{"compound": "NbMo", "space_group": "Cmmm, no. 65", "system": "(010) facet, 11.4-Å-thick slab", "method": "PET-OMat-S (machine-learned potential)", "E_surf [J m-2]": 2.38}
{"compound": "Zn4SnGeSi2N8", "space_group": "P1", "method": "DFT (PBEsol)", "theoretical band gap Eg [eV]": 1.86}
{"compound": "Sc₃InGaN₅", "space_group": "Cm, no. 8", "method": "DFT (PBE)", "remark": "doubtful: the cell and its end members may not have kept one structure", "enthalpy of mixing ΔH_mix from the C2/m end members Sc₃In₂N₅ and Sc₃Ga₂N₅ [meV atom⁻¹]": 11.77}
{"compound": "Mg₃H₂Cl₄", "system": "(100)-oriented film, slab thickness of about 7 Å, indexed in the ordered cell, Cl atoms nearest the surface replaced with F", "method": "DFT (PBE)", "theoretical band gap Eg [eV]": 4.71}
{"compound": "GeSi₃O₈", "space_group": "Cmmm, no. 65", "system": "neutral O vacancy (site 2 of 3), periodic cell with 24 atoms", "method": "DFT (PBEsol)", "average nearest-neighbor outward relaxation at the defect site [angstrom]": -0.066, "maximum displacement of a host atom from its unrelaxed position [angstrom]": 0.411}
{"compound": "Hf₂SeTe₃", "space_group": "P3m1, no. 156", "system": "As-for-Te substitution (site 3 of 3), 1 in every 12 substituted", "method": "r2SCAN+rVV10", "energy of substitution [eV]": 0.86}
{"compound": "Rb₂ClBr", "space_group": "P4/mmm, no. 123", "method": "PET-OMAD-S (machine-learned potential)", "max. Γ phonon freq. (computed cell) [cm-1]": 102.2}
{"compound": "NaLaZr₂O₆", "space_group": "Imm2, no. 44", "method": "r2SCAN meta-GGA", "cell length a [angstrom]": 5.808, "b-axis length [angstrom]": 8.095, "c-axis length [angstrom]": 5.752}
{"compound": "In₂ScGaAl₄O₁₂", "space_group": "P1, no. 1", "method": "DFT-LDA", "remark": "doubtful: it includes the strain energy of another functional's geometry", "ΔEf [eV per atom]": -2.82}
{"compound": "Cd₂Zn₃Se₄Te", "space_group": "Imm2, no. 44", "system": "(100) facet, 8.5-Å-thick slab", "method": "DFT (PBE)", "electron affinity χ [eV]": 4.09}
{"compound": "Hf₃Ti₂Ga₃", "space_group": "P6₃/mcm, no. 193", "system": "neutral Ti vacancy, 32-atom simulation cell, with respect to the elemental phases", "method": "r2SCAN meta-GGA", "remark": "doubtful: it includes the strain energy of another functional's geometry", "formation energy E_f [eV]": 2.80}
{"compound": "GeNiSi", "space_group": "F-43m, no. 216", "system": "(110) facet, 5.9-Å-thick slab", "method": "DFT (PBEsol)", "theoretical band gap Eg [eV]": 0.00}
{"compound": "CsTlTiF6", "space_group": "P3m1", "method": "WC", "remark": "doubtful: it includes the strain energy of another functional's geometry", "ΔEf [eV per atom]": -3.00}
{"compound": "vanadium disulfide", "space_group": "P-3m1, no. 164", "method": "PBE+D3(BJ)", "ΔEf [eV per atom]": -1.00}
{"compound": "InAl₂Sb₃", "space_group": "I-4m2, no. 119", "method": "WC", "remark": "doubtful: it includes the strain energy of another functional's geometry", "ΔEf [eV per atom]": -0.11}
{"compound": "BaI2", "space_group": "P-62m", "system": "Te substituting for I (11-fold site), 5.56% Te", "method": "DFT (PBEsol)", "theoretical largest eigenvalue gap in the neighborhood of the Fermi level [eV]": 1.692, "theoretical occupied-unoccupied gap [eV]": 0.493}
{"compound": "titanium dioxide", "space_group": "Imma, no. 74", "system": "neutral native O interstitial, biaxially strained by +3% in the (100) plane, cell of 30 atoms", "method": "DFT (PBEsol)", "maximum displacement of a host atom from its unrelaxed position [angstrom]": 0.697}
{"compound": "Ge7Si3", "space_group": "R3m", "method": "DFT (PBE)", "cell length a [angstrom]": 4.013, "c-axis length [angstrom]": 49.05}
{"compound": "alpha-zirconium", "method": "DFT (PBEsol)", "cell length a [angstrom]": 3.181, "c-axis length [angstrom]": 5.124, "ρ [g/cm³]": 6.746, "average distance from each atom to its closest neighbor [angstrom]": 3.152, "shortest interatomic distance d_min [angstrom]": 3.152, "measured": "a = 3.23, c = 5.15 Å (hcp, polycrystal, 97.6% purity, textured), density 6.5 g/cm³ (α, hcp, 298 K)"}
{"compound": "2H-tin disulfide", "system": "2D slab, 1L nanosheet", "method": "HSE03", "VBM depth below vacuum [eV]": 7.23, "measured": "SnS2 (P-3m1): ionisation energy 6.54 eV"}
{"compound": "ScSnSbTe₄", "space_group": "R3m, no. 160", "system": "2D slab, 1L nanosheet", "method": "rev-vdW-DF2", "ΔEf [eV per atom]": -0.50}
{"compound": "GaAl2", "space_group": "I4/mmm", "system": "(001) surface, 17.6 Å film", "method": "SCAN", "remark": "doubtful: it includes the strain energy of another functional's geometry", "E_surf [J m-2]": 1.06}
{"compound": "Sn₄HfGe₃N₈", "space_group": "Pm, no. 6", "method": "optB88-vdW", "ΔEf [eV per atom]": -0.24}
{"compound": "TiNbAl4", "space_group": "Amm2", "system": "(010) surface, 3.9 Å film", "method": "DFT (PBE)", "WF [eV]": 4.12}